Computed values

Crystal & Symmetry & System & Theory & Remark & Substitution energy E_sub [eV] \\
\hline
PtCoO2 & R-3m & Lu substituting for Pt, 1 in 7 & MS0 & doubtful: it includes the strain energy of another functional's geometry & -4.12 \\
HfCo4Ag & F-43m & Ni substituting for Co, 1 in 16 & DFT-HSE06 & - & -0.27 \\
chalcopyrite AgGaSe2 & - & Co_Ag, 1 in 8 & DFT-PBEsol & - & 1.04 \\
MgSc2Co & P4/mmm, no. 123 & Hf_Sc, 1 in 16 & DFT-r2SCAN & - & 0.31 \\